Computed values

DFT (PBEsol) run on PdCuZnAl intermetallic in F-43m, cubic finished: elastic tensor component C44 = 88.25 GPa, isotropic Poisson ratio (VRH) = 0.385
DFT (r2SCAN) run on trirutile-type nickel tantalate, (100) facet, 9.5 Å slab finished: total magnetic moment per atom = 0.22 Bohr magnetons per atom